DFT results

## reaction Rh(CH3C(O)CHC(CH2)O)(acac)2* → Rh(acac)2* + CH3C(O)CHC(CH2)O* on Rh(211), acac: acetylacetonate
harmonic transition-state theory on optB88-vdW//rev-vdW-DF2 results
remark: the same calculation in rev-vdW-DF2 missed its lab check on barriers
base-10 logarithm of the forward reaction rate constant in s⁻¹ at 200 °C: 6.7
base-10 logarithm of the forward reaction rate constant in s⁻¹ at 300 °C: 8.2
base-10 logarithm of the forward reaction rate constant in s⁻¹ at 400 °C: 9.2
log₁₀(k_−1/s⁻¹), reverse step, per site with θ = 1 for each reacting adsorbate, T = 300 °C: 1.7

## elementary step CH$_{3}$OH* + * → CH$_{3}$* + OH* on W(110)
harmonic transition-state theory on RPBE//rev-vdW-DF2 results
remark: a structure isn't fully relaxed
base-10 logarithm of the forward reaction rate constant in s⁻¹ at 200 °C: 2.7
base-10 logarithm of the forward reaction rate constant in s⁻¹ at 300 °C: 4.6
base-10 logarithm of the forward reaction rate constant in s⁻¹ at 400 °C: 5.9
log₁₀(k_−1/s⁻¹), reverse step, per site with θ = 1 for each reacting adsorbate, T = 300 °C: -8.3
log10 of the reaction probability per incident gas molecule at 300 °C: -9.2